Computed values

At the EAM (force field) level, PtPd5 [P-6m2] shows a min. optical phonon freq. at Γ (imag. as negative) of 35.91 cm^-1.
At the PET-MAD-S 1.6+D3(BJ) (machine-learned potential) level, tetragonal CaFAt [P4/nmm, #129] shows a min. optical phonon freq. at Γ (imag. as negative) of 40.06 cm^-1.
According to PET-OMat-S (machine-learned potential), Ag2GeTe3 [Cmc21] has a min. optical phonon freq. at Γ (imag. as negative) of 18.26 cm^-1.
At the PET-MAD-S 1.6 (machine-learned potential) level, tetragonal SrInN [P4/nmm, #129] shows a min. optical phonon freq. at Γ (imag. as negative) of 85.07 cm^-1.
At the PBEsol level, rhombohedral TiCu2Al4 [R3m, #160] shows a min. optical phonon freq. at Γ (imag. as negative) of 62.33 cm^-1.
At the PET-OMAD-S (machine-learned potential) level, tetragonal Ti2VIr3 [P4/mmm, #123] shows a min. optical phonon freq. at Γ (imag. as negative) of 57.37 cm^-1.
According to PBEsol, Ta4GaAlC2 [P-6m2] has a min. optical phonon freq. at Γ (imag. as negative) of 63.55 cm^-1.
According to MACE-MPA-0 (machine-learned potential), LaRhSb2 [P4/nmm] has a min. optical phonon freq. at Γ (imag. as negative) of -27.84 cm^-1.
At the PBEsol level, Rh5CuAl6 [Immm] shows a min. optical phonon freq. at Γ (imag. as negative) of 84.35 cm^-1.
According to PBEsol, Sr6ZnBi2 [P-62m] has a min. optical phonon freq. at Γ (imag. as negative) of 46.27 cm^-1.
At the MACE-MPA-0 (machine-learned potential) level, monoclinic BaSn2O3 [C2/c, #15] shows a min. optical phonon freq. at Γ (imag. as negative) of 22.70 cm^-1.
At the PET-MAD-S 1.6 (machine-learned potential) level, monoclinic Au3Cu2 [C2/m, #12] shows a min. optical phonon freq. at Γ (imag. as negative) of 68.70 cm^-1.
According to PBEsol, hexagonal V4ZnGeC2 [P-6m2, #187] has a min. optical phonon freq. at Γ (imag. as negative) of 100.8 cm^-1.
At the PBEsol level, hexagonal Sc4SnC2Se [P-6m2, #187] shows a min. optical phonon freq. at Γ (imag. as negative) of 69.39 cm^-1.
According to LDA, LaTlI [P-3m1] has a min. optical phonon freq. at Γ (imag. as negative) of 53.36 cm^-1.
At the PBEsol level, HfTi2Ge2 [P4/mbm] shows a min. optical phonon freq. at Γ (imag. as negative) of 82.84 cm^-1.